DFT results

Within hybrid DFT (HSE06), the complex formed by a substitutional Nb impurity at the Hf site and interstitial F in m-HfO₂ (charge -2, spin 1, about C1 symmetry, nucleus: Hf with 7 O at 2.07 to 2.23 Å, 3.47 Å from the atom with the most spin) (remark: hardly checked against measurements for such a metal; the isotropic part lacks core polarization) is found to have a principal ¹⁷⁷Hf hyperfine value (smallest in size) of 5.78 MHz, a principal ¹⁷⁷Hf hyperfine value (middle in size) of 6.18 MHz and a principal ¹⁷⁷Hf hyperfine value (largest in size) of 6.63 MHz.